Computed values

When monoclinic C$_{11}$H$_{11}$NO$_{5}$Zn in P2$_{1}$, no. 4 is calculated with r²SCAN+rVV10, the m*$_{DOS}$,h is 8.4 m_e, the hole effective density of states (Nv) at 300 K is 6.1e+20 cm⁻³ and the E(VB) − E(VB−1) is 0.04 eV.
We ran r²SCAN+rVV10 on monoclinic C$_{10}$H$_{8}$Cl$_{2}$N$_{2}$OPb in C2, no. 5 and found that its m*$_{DOS}$,h is 13 m_e, its hole effective density of states (Nv) at 300 K is 1.1e+21 cm⁻³ and its E(VB) − E(VB−1) is 0.10 eV.